Compound & Space group & System & Functional & Remark & Result \\
\hline
ordered W$_{0.5}$Mo$_{0.5}$Al$_{5}$ & P312 & tin incorporated on the aluminum sublattice (Sn$_{\mathrm{Al}}$) (site 1 of 5), substituted fraction x = 1/30 & GAM & - & substitutional energy 1.16 eV \\
RhPt$_{4}$ & R-3m & - & HSE06 & - & D(E) averaged from about 0.2 eV below to about 0.2 eV above E$_{F}$ 1.308 states/eV per atom \\
Chevrel phase CaMo$_{6}$Se$_{8}$ & - & phosphorus incorporated on the selenium sublattice (P$_{\mathrm{Se}}$) (next to 1 Ca and 3 Mo), substituted fraction x = 1/16 & r2SCAN & - & D(E) averaged from about 0.4 eV below to about 0.4 eV above E$_{F}$ 0.411 states/eV per atom \\
CdSbSe$_{2}$I & C2/m & (100) facet, t$_{film}$ = 13.5 Å & PBEsol & - & electron affinity 4.77 eV \\
Ca$_{3}$LaSn$_{12}$ & P4/mmm & neutral lanthanum antisite on the calcium site (La$_{\mathrm{Ca}}$) (site 1 of 2), 32-atom host supercell & PBEsol & - & D(E) averaged from about 0.4 eV below to about 0.4 eV above E$_{F}$ 0.465 states/eV per atom \\
Zn$_{6}$Se$_{5}$Te & P31m & (10-10) facet, t$_{film}$ = 18.1 Å & OFR2 & doubtful: it includes the strain energy of another functional's geometry & surface energy per unit area 0.37 J m-2 \\
In$_{5}$N$_{3}$P$_{2}$ & Cm & tin incorporated on the indium sublattice (Sn$_{\mathrm{In}}$) (site 3 of 5), substituted fraction x = 1/15 & PBEsol & - & substitutional energy 0.22 eV \\
Ba$_{2}$Ti$_{3}$Se$_{8}$ & C2/m & - & MACE-MPA-0 (machine-learned potential) & - & formation energy per atom -1.32 eV/atom \\
W2GeSi3 & P21/m & (010) surface, 9.1 Å film & PET-OMAD-S (machine-learned potential) & - & surface energy per unit area 2.07 J m-2 \\
La$_{5}$Ge$_{2}$Te & Fmmm & neutral vacancy on the germanium sublattice (V$_{\mathrm{Ge}}$) (site 1 of 2), 32-site supercell, all Δμ = 0 relative to the elemental phases & r2SCAN & - & defect formation energy 2.73 eV \\
Ga5Al3N8 & Pm & - & SCAN0 & - & computed largest energy gap near the Fermi level 4.859 eV; computed energy gap between occupied and unoccupied states 4.859 eV \\
Ta3V8Au & P3m1 & neutral V vacancy (site 3 of 4), 36-atom cell & PBEsol & - & D(E) averaged from about 0.4 eV below to about 0.4 eV above E$_{F}$ 1.085 states/eV per atom \\